r2SCAN gives Ca3Cu2Si2 (space group P-3m1) an enthalpy of formation of -0.41 eV/atom. r2SCAN+D4 predicts that CdCl2 (space group I41/amd) has an electron DOS mass of 0.42 m_0, a smallest splitting between the lowest and next conduction bands near the conduction band minimum of 0.73 eV, an effective electron mass mn* in the direction of lowest mass of 0.37 m_0, a largest principal value of the conduction-band effective mass tensor of 0.55 m_0, an energy of the next band above the CBM at the same k-point, relative to the CBM of 0.81 eV and a density of states effective mass of holes mdh of 16.45 m_0.